formula; case; functional; remark; result
amorphous InGaZnO4 quenched at 3 K/ps; "O atom (bonded to 3 In and 1 Zn; 3.05 Å from the defect) at an O vacancy (charge 0; the missing O was bonded to 1 In, 1 Ga and 2 Zn; nearest metals Ga at 1.5 Å, Zn at 1.5 Å, In at 2.2 Å, Zn at 2.5 Å and Zn at 3.6 Å)"; r2SCAN; "such values missed their lab check; a learned potential made the glass; the sign means little, as η is near 1"; "electric quadrupole coupling constant C_Q of the O-17 nucleus -1.51 MHz; EFG tensor asymmetry 0.90"
amorphous In-Ga-Zn-O (In:Ga:Zn = 2:1:2); "O atom (bonded to 2 In and 2 Zn; 3.01 Å from the defect) at interstitial H (charge +1; as a hydroxyl; nearest metals Zn at 2.5 Å, Zn at 2.6 Å, In at 2.8 Å, Zn at 2.9 Å and Zn at 3.0 Å)"; HSE06 on r2SCAN geometries; "such values missed their lab check; a learned potential made the glass"; electric quadrupole coupling constant C_Q of the O-17 nucleus 3.57 MHz
amorphous In-Ga-Zn oxide (In:Ga:Zn = 1:1:2); O atom (bonded to 3 Zn at 1.90 to 1.94 Å), defect-free, quenched sample 2; HSE06 on r2SCAN geometries; "such values missed their lab check; a learned potential made the glass"; electric quadrupole coupling constant C_Q of the O-17 nucleus 3.91 MHz
amorphous InGaO_x (In/Ga = 1/1); "O atom (bonded to 3 Ga; 3.34 Å from the defect) at an O vacancy holding two H (charge +2; as one H on metal and a hydroxyl; the missing O was bonded to 1 In and 2 Ga; nearest metals In at 2.0 Å, Ga at 2.2 Å, Ga at 2.2 Å, Ga at 3.2 Å and In at 3.3 Å)"; r2SCAN; "such values missed their lab check; a learned potential made the glass; the structure isn't a minimum in HSE06"; "electric quadrupole coupling constant C_Q of the O-17 nucleus 5.99 MHz; EFG tensor asymmetry 0.39"
amorphous Ga2O3; O atom (bonded to 3 Ga at 1.84 to 1.90 Å) (the lower in coupling of 2 such), defect-free, quenched sample 1; r2SCAN with semicore states; "such values missed their lab check; a learned potential made the glass"; electric quadrupole coupling constant C_Q of the O-17 nucleus 3.69 MHz
amorphous In-Ga-Zn-O (In:Ga:Zn = 2:1:1); "O atom (bonded to 1 In, 1 Ga and 1 Zn; 3.16 Å from the defect) at interstitial H (charge -1; as H on metal; nearest metals In at 1.9 Å, In at 1.9 Å, In at 2.9 Å, Zn at 3.3 Å and Ga at 3.4 Å)"; r2SCAN; "such values missed their lab check; a learned potential made the glass; usually not the lowest form at this charge"; "electric quadrupole coupling constant C_Q of the O-17 nucleus 4.78 MHz; EFG tensor asymmetry 0.48"
amorphous Ga-Zn oxide (Ga:Zn = 1:5); "O atom (neighbours Zn at 1.93 Å (which has 4 O), Zn at 1.94 Å (4 O), Zn at 1.96 Å (4 O), Zn at 2.06 Å (5 O); 3.55 Å from the defect) at an O vacancy (charge 0; the missing O was bonded to 4 Zn; nearest metals Zn at 1.5 Å, Zn at 1.6 Å, Zn at 2.3 Å, Zn at 2.4 Å and Zn at 3.6 Å)"; HSE06 on r2SCAN geometries; "such values missed their lab check; a learned potential made the glass"; "electric quadrupole coupling constant C_Q of the O-17 nucleus -2.15 MHz; EFG tensor asymmetry 0.81"
amorphous In-Ga-Zn oxide (In:Ga:Zn = 3:1:2); "O atom (bonded to 2 In and 1 Ga; 3.02 Å from the defect) at interstitial H (charge -1; as a hydroxyl; nearest metals Zn at 2.3 Å, In at 2.4 Å, In at 2.7 Å, In at 2.8 Å and In at 3.0 Å)"; LAK on r2SCAN geometries; "such values missed their lab check; a learned potential made the glass; metals trap two of the electrons, and in HSE06 such forms are almost never as stable as charge +1; includes a lasting rearrangement of the glass"; electric quadrupole coupling constant C_Q of the O-17 nucleus 4.10 MHz
amorphous In-Ga-Zn oxide (In:Ga:Zn = 2:2:1); "O atom (bonded to 2 In, 1 Ga and 1 Zn; 3.43 Å from the defect) at interstitial H (charge +1; as a hydroxyl; nearest metals Ga at 2.4 Å, In at 2.5 Å, Zn at 2.8 Å, Ga at 2.9 Å and In at 3.4 Å)"; r2SCAN; "such values missed their lab check; a learned potential made the glass"; "electric quadrupole coupling constant C_Q of the O-17 nucleus 3.10 MHz; EFG tensor asymmetry 0.84"
amorphous In-Ga-Zn-O (In:Ga:Zn = 3:1:1); O atom (bonded to 3 In and 1 Zn at 1.93 to 2.24 Å), defect-free, quenched sample 2; HSE06 on r2SCAN geometries; "such values missed their lab check; a learned potential made the glass"; electric quadrupole coupling constant C_Q of the O-17 nucleus 3.77 MHz
amorphous In-Ga-Zn-O (In:Ga:Zn = 1:4:1); O atom (bonded to 3 Ga at 1.85 to 1.97 Å), defect-free, quenched sample 2; HSE06 on r2SCAN geometries; "such values missed their lab check; a learned potential made the glass"; electric quadrupole coupling constant C_Q of the O-17 nucleus 5.73 MHz
amorphous InZnO_x (In/Zn = 5/1); "O atom (bonded to 4 In; 3.57 Å from the defect) at interstitial H (charge -1; as H on metal; nearest metals In at 1.9 Å, In at 2.3 Å, Zn at 2.6 Å, Zn at 2.9 Å and In at 3.2 Å)"; LAK on r2SCAN geometries; "such values missed their lab check; a learned potential made the glass; usually not the lowest form at this charge"; electric quadrupole coupling constant C_Q of the O-17 nucleus -2.19 MHz
amorphous In-Ga-Zn-O (In:Ga:Zn = 5:1:6); "O atom (bonded to 2 In and 1 Zn; 2.51 Å from the defect) at an O vacancy (charge +2; the missing O was bonded to 3 In; nearest metals In at 2.3 Å, In at 2.5 Å, In at 3.0 Å, In at 3.2 Å and In at 3.3 Å)"; LAK on r2SCAN geometries; "such values missed their lab check; a learned potential made the glass; includes a lasting rearrangement of the glass"; electric quadrupole coupling constant C_Q of the O-17 nucleus 5.21 MHz
amorphous In-Ga-Zn-O (In:Ga:Zn = 2:1:3); "O atom (bonded to 1 Ga and 3 Zn; 2.81 Å from the defect) at an O vacancy (charge +2; the missing O was bonded to 1 In, 1 Ga and 2 Zn; nearest metals Zn at 1.8 Å, In at 2.1 Å, Zn at 2.5 Å, Ga at 2.7 Å and Zn at 3.1 Å)"; HSE06 on r2SCAN geometries; "such values missed their lab check; a learned potential made the glass; includes a lasting rearrangement of the glass"; electric quadrupole coupling constant C_Q of the O-17 nucleus 2.97 MHz
amorphous InZnO_x (In/Zn = 1/1); "O atom (bonded to 2 In and 2 Zn; 3.55 Å from the defect) at an O vacancy (charge 0; the missing O was bonded to 4 In; nearest metals In at 1.9 Å, In at 2.1 Å, In at 2.2 Å, In at 2.4 Å and Zn at 3.5 Å)"; LAK on r2SCAN geometries; "such values missed their lab check; a learned potential made the glass; it may ionize in a larger cell"; electric quadrupole coupling constant C_Q of the O-17 nucleus -3.82 MHz
amorphous In-Ga-Zn oxide (In:Ga:Zn = 10:1:1); "O atom (bonded to 2 In and 1 Ga; 2.76 Å from the defect) at an O vacancy holding two H (charge +2; as one H on metal and a hydroxyl; the missing O was bonded to 3 In; nearest metals In at 1.8 Å, In at 2.3 Å, In at 2.3 Å, In at 3.2 Å and In at 3.6 Å)"; r2SCAN; "such values missed their lab check; a learned potential made the glass"; "electric quadrupole coupling constant C_Q of the O-17 nucleus 6.16 MHz; EFG tensor asymmetry 0.21"
amorphous In-Ga-Zn-O (In:Ga:Zn = 1:2:1); O atom (bonded to 2 In, 1 Ga and 1 Zn at 1.95 to 2.27 Å), defect-free, quenched sample 2; LAK on r2SCAN geometries; "such values missed their lab check; a learned potential made the glass; the sign means little, as η is near 1"; electric quadrupole coupling constant C_Q of the O-17 nucleus 1.89 MHz
amorphous In-Ga-Zn-O (In:Ga:Zn = 4:2:3); "O atom (bonded to 2 In and 1 Ga; 3.62 Å from the defect) at interstitial H (charge +1; as a hydroxyl; nearest metals Zn at 2.2 Å, Zn at 2.6 Å, In at 2.6 Å, In at 2.7 Å and In at 2.8 Å)"; HSE06 on r2SCAN geometries; "such values missed their lab check; a learned potential made the glass"; electric quadrupole coupling constant C_Q of the O-17 nucleus 6.31 MHz
amorphous In2O3; O atom (bonded to 4 In at 2.18 to 2.22 Å), defect-free, quenched sample 1; LAK on r2SCAN geometries; "such values missed their lab check; a learned potential made the glass; the sign means little, as η is near 1"; electric quadrupole coupling constant C_Q of the O-17 nucleus -1.72 MHz
amorphous In-Ga-Zn-O (In:Ga:Zn = 2:3:1); "O atom (bonded to 1 In and 2 Ga; 3.45 Å from the defect) at an O vacancy (charge +2; the missing O was bonded to 1 In, 1 Ga and 1 Zn; nearest metals In at 2.8 Å, Zn at 2.9 Å, Ga at 3.1 Å, In at 3.3 Å and Ga at 3.5 Å)"; r2SCAN; "such values missed their lab check; a learned potential made the glass; includes a lasting rearrangement of the glass"; "electric quadrupole coupling constant C_Q of the O-17 nucleus 5.77 MHz; EFG tensor asymmetry 0.21"
amorphous In-Ga-Zn-O (In:Ga:Zn = 1:3:2); "O atom (neighbours Ga at 1.83 Å (which has 4 O), Ga at 1.85 Å (4 O), Zn at 1.94 Å (5 O); 2.35 Å from the defect) at interstitial H (charge -1; as H on metal; nearest metals Zn at 1.6 Å, In at 2.1 Å, Ga at 2.4 Å, Ga at 3.1 Å and Ga at 3.2 Å)"; r2SCAN; "such values missed their lab check; a learned potential made the glass; usually not the lowest form at this charge; includes a lasting rearrangement of the glass"; "electric quadrupole coupling constant C_Q of the O-17 nucleus 4.72 MHz; EFG tensor asymmetry 0.85"